Simulation summary

* H/Si(100)-(2×1) with H-Si-Si-H dimers, etch step (*O)(*Si)(*SiH)SiF + HF(g) → (*Si)(*SiH)SiF2···*OH (HF adding across the Si-O back bond; O inserted in one of its back bonds), 1.18 nm² cell: HSE06-D3(BJ)//r²SCAN+rVV10 (remark: its k-points omit Γ, so the gap may be too wide) computed band gap of the thin slab before the reaction step, including surface states 2.28 eV, slab HOMO energy vs. vacuum before the reaction step -5.82 eV, slab LUMO energy vs. vacuum before the reaction step -3.54 eV, computed HOMO–LUMO gap of the thin slab at the transition state, including surface states 2.26 eV, computed E_g of the thin slab with adsorbed products, surface states included 2.21 eV
* NH2/NH-terminated β-Si3N4(0001) (6.0 NH2/nm², 6.0 NH/nm²), etch step (*N)2HfF2 + H2O(g) → (*N)HfF2(OH) + *NH (H2O breaking the Hf-N back bond; once the site has reacted with 1 HF; Hf in place of the reacting Si atom; the site also has a dative bond to *NH; the site also has a dative bond to *NH2), 1.50 nm² cell: HSE06-D3(BJ)//r²SCAN+rVV10 computed band gap of the thin slab before the reaction step, including surface states 4.52 eV, slab HOMO energy vs. vacuum before the reaction step -5.33 eV, slab LUMO energy vs. vacuum before the reaction step -0.81 eV, computed E_g of the thin slab with adsorbed products, surface states included 4.79 eV
* (101) face of low cristobalite (SiO2) bearing 4.9 F atoms per nm², etch step (*O)3SiF + HF(g) → (*O)2SiF2 + *OH (HF breaking the Si-O back bond), 1.63 nm² cell: HSE06-D3(BJ)//r²SCAN+rVV10 computed band gap of the thin slab before the reaction step, including surface states 8.23 eV, slab HOMO energy vs. vacuum before the reaction step -10.3 eV, slab LUMO energy vs. vacuum before the reaction step -2.07 eV, computed HOMO–LUMO gap of the thin slab at the transition state, including surface states 8.11 eV, computed E_g of the thin slab with adsorbed products, surface states included 8.19 eV